Calculations on FeRuB2 (space group Imm2) with PBEsol yield an average DOS within approximately ±0.2 eV of the Fermi level of 0.434 states/eV per atom, an average v_F of 4.069 10⁵ m/s, a Voigt–Reuss–Hill shear modulus of 150.9 GPa, a polycrystalline Young's modulus (Hill) of 387.4 GPa, a ν_H of 0.283 and an aggregate compressional wave velocity V_P of 7.889 km/s.
With LDA, we obtain for Al1 Cu1 La1 (space group P-62m, no. 189) an average DOS within approximately ±0.2 eV of the Fermi level of 0.646 states/eV per atom.
With HSE06, we obtain for Ga1 Ni2 Pd1 (space group P4/mmm, no. 123) (+0.8% biaxial strain parallel to (110)) (remark: doubtful: it relaxed to a cell whose proportions differ from the given one's by over 8%) an average DOS within approximately ±0.2 eV of the Fermi level of 0.249 states/eV per atom, a spin polarization ratio near the Fermi energy of 8.24 %, a largest local magnetic moment (spin contribution) of 0.803 μB, an E(ε) − E(0) of 1.516 meV/atom and an average in-plane stress (tensile positive) of 2.376 GPa.
With PBEsol, we obtain for Ga1 Ge3 Ti2 (space group Amm2, no. 38) (+0.8% biaxial strain parallel to (001)) an average DOS within approximately ±0.2 eV of the Fermi level of 0.325 states/eV per atom, an E(ε) − E(0) of 1.901 meV/atom and an average in-plane stress (tensile positive) of 2.330 GPa.
With r2SCAN-L, we obtain for Mg2 Sn2 Sr1 (space group I4/mmm, no. 139) (uniaxially strained by +1.2% along [110]) an average DOS within approximately ±0.2 eV of the Fermi level of 0.301 states/eV per atom, an E(ε) − E(0) of 0.636 meV/atom and a tension-positive uniaxial stress of 0.524 GPa.
Calculations on Ga2 Ir1 Sc1 (space group Cmcm, no. 63) (uniaxially strained by +1.5% along [010]) with r2SCAN yield an average DOS within approximately ±0.2 eV of the Fermi level of 0.566 states/eV per atom, an E(ε) − E(0) of 1.719 meV/atom and a tension-positive uniaxial stress of 2.040 GPa.
Calculations on Zr2S (space group P63/mmc) with r2SCAN yield an average DOS within approximately ±0.2 eV of the Fermi level of 0.386 states/eV per atom, a direction-averaged Drude plasma frequency of 2.735 eV, an in-plane Drude plasma frequency of 2.550 eV, an intraband plasma frequency ω_p (E ∥ c) of 3.071 eV, a direction-averaged ρλ of 26.83 10⁻¹⁶ Ω m² and an in-plane ρ_0 × λ (⊥ c) of 29.34 10⁻¹⁶ Ω m².
With PBEsol, we obtain for Ti4 W1 (space group R-3m, no. 166) an average DOS within approximately ±0.2 eV of the Fermi level of 1.371 states/eV per atom.
Calculations on V3Pb (space group Cmcm) (on the lattice of Ti3Pb) with LDA yield an average DOS within approximately ±0.2 eV of the Fermi level of 1.248 states/eV per atom.
Calculations on Al3 Cu1 Ti4 (space group P3m1, no. 156) with BLYP yield an average DOS within approximately ±0.2 eV of the Fermi level of 0.878 states/eV per atom.
Calculations on Pt1 Si2 Zr2 (space group Immm, no. 71) with r2SCAN+SOC yield an average DOS within approximately ±0.2 eV of the Fermi level of 0.508 states/eV per atom.
Calculations on In1 Ta3 (space group P4/mmm, no. 123) (-2.4% biaxial strain parallel to (100)) with rev-vdW-DF2 yield an average DOS within approximately ±0.2 eV of the Fermi level of 0.603 states/eV per atom, an average v_F of 3.503 10⁵ m/s, an E(ε) − E(0) of 14.57 meV/atom and an average in-plane stress (tensile positive) of -4.927 GPa.